## orthorhombic YMg2Au intermetallic [Cmcm], 197Au Mössbauer spectrum
DFT (r2SCAN) results
quadrupole splitting ΔE_Q of Au: 0.74 mm/s
EFG V_zz (Au): 6.83 ×10²¹ V/m²
η_Q(Au): 0.33

## monoclinic sodium uranium iodide NaUI4 [C2/m]
r2SCAN+rVV10 results
theoretical single-layer band gap including spin-orbit interaction: 0.73 eV

## triclinic AgGeF6 [P-1]
DFT (r2SCAN) results
single-axis rms displacement u_rms (Ag, 0 K): 0.041 Å
single-axis rms displacement u_rms (Ge, 0 K): 0.039 Å
single-axis rms displacement u_rms (F, 0 K): 0.066 Å

## monoclinic Sr2Bi2O2Te3 [C2/m], neutral point defect V_Sr, under strontium-rich conditions
r2SCAN+rVV10 results
remark: ends as Bi on Sr's site beside a vacancy of Bi
change in total magnetic moment: 0.0 Bohr magnetons